## the reactant complex of the gas-phase protolysis Hf(CH3O)3F + CH3OH → Hf(CH3O)4 + HF, singlet
r2SCAN-D4//ωB97X-D3(BJ) results
remark: not checked against measurements
relative enthalpy ΔH at 298 K (isolated reactants taken as zero): -59.6 kJ/mol

## Al(CH₃)₃···F pre-reaction complex for gas-phase abstraction leading to Al(CH₂)(CH₃)₂ + HF, doublet spin state
ωB97M-V//ωB97X-D3(BJ) results
remark: not checked against measurements
relative enthalpy ΔH at 298 K (isolated reactants taken as zero): -346.3 kJ/mol

## the reactant complex of the gas-phase abstraction Ru(PhEt)(chd) + F → Ru(cyclo[C(CHCH3)CHCHCHCHCH])(chd) + HF, doublet; PhEt: ethylbenzene, chd: 1,3-cyclohexadiene
PW6B95-D3(BJ)//ωB97X-D3(BJ) results
remark: not checked against measurements
relative enthalpy ΔH at 298 K (isolated reactants taken as zero): -238.9 kJ/mol

## reactant complex of the gas-phase protolysis Cu(iPr-amd) + H2O2 → Cu(OOH) + HiPr-amd, singlet; HiPr-amd: N,N'-diisopropylacetamidine, iPr-amd: N,N'-diisopropylacetamidinate
PW6B95-D3(BJ)//ωB97X-D3(BJ) results
remark: not checked against measurements
relative enthalpy ΔH at 298 K (isolated reactants taken as zero): -92.2 kJ/mol

## the reactant complex of the gas-phase ligand exchange WHCl4 + AlH3 → WH2Cl3 + AlH2Cl, doublet
ωB97M-V//ωB97X-D3(BJ) results
remark: not checked against measurements; strong spin-orbit coupling is left out
relative enthalpy ΔH at 298 K (isolated reactants taken as zero): -110.8 kJ/mol

## WHF₅···GeH₃F product complex formed by gas-phase ligand exchange between WF₆ and GeH₄, singlet spin state
PW6B95-D3(BJ)//ωB97X-D3(BJ) results
remark: not checked against measurements
relative enthalpy ΔH at 298 K (isolated reactants taken as zero): 72.4 kJ/mol

## the reactant complex of the gas-phase ligand exchange Hf(N(CH3)2)4 + SiH2I2 → Hf(N(CH3)2)3I + SiH2IN(CH3)2, singlet
PW6B95-D3(BJ)//ωB97X-D3(BJ) results
remark: not checked against measurements
relative enthalpy ΔH at 298 K (isolated reactants taken as zero): -53.8 kJ/mol

## reactant complex of the protolysis reaction Ti(CH₃CH(CH₃)O)4 + N₂H₄ → Ti(CH₃CH(CH₃)O)3(NH₂NH) + CH₃CH(CH₃)OH in the gas phase, singlet spin state
PW6B95-D3(BJ)//ωB97X-D3(BJ) results
remark: not checked against measurements
relative enthalpy ΔH at 298 K (isolated reactants taken as zero): -50.7 kJ/mol

## the reactant complex of the gas-phase abstraction Al(N(CH3)2)3 + Cl → Al(CH3NCH2)(N(CH3)2)2 + HCl, doublet
PBE0-D3(BJ)//ωB97X-D3(BJ) results
remark: not checked against measurements
relative enthalpy ΔH at 298 K (isolated reactants taken as zero): -284.0 kJ/mol

## reactant complex of the gas-phase oxidative addition Rh(hfac)(CO) + N2H4 → Rh(hfac)(NH2)2(CO), singlet; hfac: hexafluoroacetylacetonate
ωB97M-V//ωB97X-D3(BJ) results
remark: not checked against measurements
relative enthalpy ΔH at 298 K (isolated reactants taken as zero): -178.1 kJ/mol

## the product complex of the gas-phase ligand exchange NiCl2 + AlH(CH3)2 → NiHCl + Al(CH3)2Cl, triplet
r2SCAN-D4//ωB97X-D3(BJ) results
remark: not checked against measurements
relative enthalpy ΔH at 298 K (isolated reactants taken as zero): -173.7 kJ/mol

## the reactant complex of the gas-phase ligand exchange RuCl4 + SiH(CH3)3 → RuHCl3 + SiCl(CH3)3, singlet
PBE0-D3(BJ)//ωB97X-D3(BJ) results
remark: not checked against measurements; a ground state's spin is unsure
relative enthalpy ΔH at 298 K (isolated reactants taken as zero): -52.2 kJ/mol

## gas-phase ligand-exchange intermediate (reactants ReCl₅ + AlH(CH₃)₂, products ReHCl₄ + Al(CH₃)₂Cl), triplet, with both the old and the new bonds, off the path
ωB97M-V//ωB97X-D3(BJ) results
remark: not checked against measurements; strong spin-orbit coupling is left out
relative enthalpy ΔH at 298 K (isolated reactants taken as zero): -164.8 kJ/mol

## reactant complex of the gas-phase ligand exchange SiH(N(CH3)2)3 + AlCl3 → SiCl(N(CH3)2)3 + AlHCl2, singlet spin state
r2SCAN-D4//ωB97X-D3(BJ) results
remark: not checked against measurements
relative enthalpy ΔH at 298 K (isolated reactants taken as zero): -140.9 kJ/mol

## reactant complex of the gas-phase protolysis MoO2(acac)2 + CH3CH(CH3)OH → MoO2(CH3CH(CH3)O)(acac) + Hacac, singlet; Hacac: acetylacetone (enol), acac: acetylacetonate
ωB97M-V//ωB97X-D3(BJ) results
remark: not checked against measurements
relative enthalpy ΔH at 298 K (isolated reactants taken as zero): -40.3 kJ/mol

## Ta(CH₃)₂F₃···Al(CH₃)₂F product complex formed by gas-phase ligand exchange between Ta(CH₃)F₄ and Al(CH₃)₃, singlet spin state
ωB97M-V//ωB97X-D3(BJ) results
remark: not checked against measurements
relative enthalpy ΔH at 298 K (isolated reactants taken as zero): -124.2 kJ/mol

## the reactant complex of the gas-phase protolysis RhCl3 + HBr → RhBrCl2 + HCl, singlet
r2SCAN-D4//ωB97X-D3(BJ) results
remark: not checked against measurements; a ground state's spin is unsure
relative enthalpy ΔH at 298 K (isolated reactants taken as zero): -49.8 kJ/mol

## pre-reaction complex of the gas-phase protolysis WBr₅ + (CH₃)₃CNH₂ → W((CH₃)₃CNH)Br₄ + HBr, doublet spin state
PBE0-D3(BJ)//ωB97X-D3(BJ) results
remark: not checked against measurements; strong spin-orbit coupling is left out
relative enthalpy ΔH at 298 K (isolated reactants taken as zero): -119.3 kJ/mol

## gas-phase adduct of CoH(PF₃)₃ with SiH₂Cl₂ preceding oxidative addition to form CoH₂(SiHCl₂)(PF₃)₃, singlet spin state
PW6B95-D3(BJ)//ωB97X-D3(BJ) results
remark: not checked against measurements
relative enthalpy ΔH at 298 K (isolated reactants taken as zero): -56.6 kJ/mol

## the reactant complex of the gas-phase protolysis Al(CH3)2Cl + CH3CH2OH → Al(CH3CH2O)(CH3)Cl + CH4, singlet
r2SCAN-D4//ωB97X-D3(BJ) results
remark: not checked against measurements
relative enthalpy ΔH at 298 K (isolated reactants taken as zero): -100.8 kJ/mol

## product complex of the gas-phase ligand exchange PtH2(MeCp)(CH3) + AlH3 → PtH3(MeCp) + AlH2(CH3), singlet spin state
r2SCAN-D4//ωB97X-D3(BJ) results
remark: not checked against measurements
relative enthalpy ΔH at 298 K (isolated reactants taken as zero): -128.3 kJ/mol

## pre-reaction complex of the gas-phase insertion Ta(CH₃)₃Cl₂ + GeH₂ → Ta(GeH₂Cl)(CH₃)₃Cl, singlet spin state
r2SCAN-D4//ωB97X-D3(BJ) results
remark: not checked against measurements
relative enthalpy ΔH at 298 K (isolated reactants taken as zero): -115.3 kJ/mol

## pre-reaction complex of the gas-phase insertion SiH₂I₂ + GeH₂ → GeH₂ISiH₂I, singlet spin state
r2SCAN-D4//ωB97X-D3(BJ) results
remark: not checked against measurements
relative enthalpy ΔH at 298 K (isolated reactants taken as zero): -57.6 kJ/mol

## reactant complex of the gas-phase abstraction Ru(Me-amd)2(CO)2 + CH3 → Ru(CH3NC(CH2)NCH3)(Me-amd)(CO)2 + CH4, doublet; Me-amd: N,N'-dimethylacetamidinate
ωB97M-V//ωB97X-D3(BJ) results
remark: not checked against measurements
relative enthalpy ΔH at 298 K (isolated reactants taken as zero): -5.3 kJ/mol

## entrance-channel complex of the gas-phase MoO₂Cl₂ + CH₃CH₂OH → MoO₂(CH₃CH₂O)Cl + HCl protolysis, singlet spin state
r2SCAN-D4//ωB97X-D3(BJ) results
remark: not checked against measurements
relative enthalpy ΔH at 298 K (isolated reactants taken as zero): -46.1 kJ/mol

## entrance-channel complex of the gas-phase BBr₃ + H₂O₂ → BBr₂OOH + HBr protolysis, singlet spin state
ωB97M-V//ωB97X-D3(BJ) results
remark: not checked against measurements
relative enthalpy ΔH at 298 K (isolated reactants taken as zero): -38.0 kJ/mol

## product adduct of the vapor-phase abstraction step Nb(CH₃O)₅ + O → Nb(CH₃O)₄(HCHO) + OH, on the triplet surface
PBE0-D3(BJ)//ωB97X-D3(BJ) results
remark: not checked against measurements
relative enthalpy ΔH at 298 K (isolated reactants taken as zero): -150.5 kJ/mol

## reactant complex of the gas-phase oxidative addition TaHCp2 + Si2H6 → TaH(SiH3)2Cp2, on the triplet surface
PBE0-D3(BJ)//ωB97X-D3(BJ) results
remark: not checked against measurements; strong spin-orbit coupling is left out
relative enthalpy ΔH at 298 K (isolated reactants taken as zero): -14.9 kJ/mol

## gas-phase adduct of Pt(CH₃)₂ with H₂S preceding oxidative addition to form PtH(CH₃)₂(SH), singlet spin state
ωB97M-V//ωB97X-D3(BJ) results
remark: not checked against measurements
relative enthalpy ΔH at 298 K (isolated reactants taken as zero): -77.6 kJ/mol

## product complex for the gas-phase protonolysis reaction AlHCl₂ + H₂ → AlH₂Cl + HCl, singlet spin state
ωB97M-V//ωB97X-D3(BJ) results
remark: not checked against measurements
relative enthalpy ΔH at 298 K (isolated reactants taken as zero): 115.6 kJ/mol

## product complex for the gas-phase protonolysis reaction CuCl + HBr → CuBr + HCl, singlet spin state
PBE0-D3(BJ)//ωB97X-D3(BJ) results
remark: not checked against measurements
relative enthalpy ΔH at 298 K (isolated reactants taken as zero): -102.6 kJ/mol

## the reactant complex of the gas-phase oxidative addition Pt(CH3)2(CO) + SiH2Cl2 → PtH(SiHCl2)(CH3)2(CO), singlet
r2SCAN-D4//ωB97X-D3(BJ) results
remark: not checked against measurements
relative enthalpy ΔH at 298 K (isolated reactants taken as zero): -48.0 kJ/mol